Calculated properties

Formula & Symmetry & Case & Method & Remark & Frequency of the lowest phonon-scattering resonance, sharp or broad, determined from scattering phase shifts [THz] \\
\hline
α-Al$_2$O$_3$ & R$\bar{3}$c, rhombohedral & Pt dopant on an Al site, defect charge of +1 & PBEsol (partly with r²SCAN force constants) + T-matrix & not checked against measurements; the defect's scattering is probably a little low; a charged defect's resonance can depend on the cell's size & 4.6 \\